Crystal	Space group	System	Method	Theoretical widest gap near the Fermi level [eV]	Theoretical gap between filled and empty levels [eV]
Li₅NBr₂	Immm, #71	neutral bromine self-interstitial, 40 atoms per supercell	LDA	1.922	0.078